Calculated properties

Hf$_6$PtSn (space group P$\bar{3}$, trigonal) was studied in r2SCAN-L (remark: doubtful: it includes the strain energy of another functional's geometry), where its energy relative to the Pm-3 order equals -29.39 meV/atom.